[DFT (r2SCAN)] (110) VRuRhZn surface in F-43m, no. 216, 8.4 Å film: DOS within ~0.2 eV of E_F = 0.678 states/eV per atom